clean W(110), surface W atom (bonded to 10 W, and to Ti of the adsorbate; level with the adsorbate-free surface's top heavy atom; one of 2 alike) beside the adsorbed product of the step TiCl3* → TiCl2* + Cl* (earlier: TiCl4 dissociates at its bond to Cl), adsorbed at an areal density of 0.88/nm² by r²SCAN on r²SCAN+rVV10 geometries (remark: the product may have lower forms) => Q$_{Bader}$ of W (ground state) -0.18 e, atoms-in-molecules (AIM) charge on W with the core vacancy present and its charge counted -0.81 e